First-principles data

crystal & case & functional & remark & transition level above valence band of amorphous La2O3 (-1/-2) [eV] \\
\hline
O vacancy near the amorphous La$_{2}$O$_{3}$/amorphous HfO$_{2}$ interface & 5.7 Å from interface 1 in a-La$_{2}$O$_{3}$, coordinated by 4 La & HISS & one site in one model; the glass itself may hold the carrier; includes a wider rearrangement of the stack; not converged with the cell's size; the same calculation in HSE06 missed its lab check & 5.00 \\